First-principles data

HBr adsorbed on clean cubic TaN(100) (distorted), coverage 0.65 per nm², reacted: split into Br (on Ta) and H (on Ta), 1 Br-H bond opened by RPBE (remark: the thin slab distorts; the surface is metastable, as it has a lower form) => shortest bond from adsorbate Br to surface Ta 2.60 Å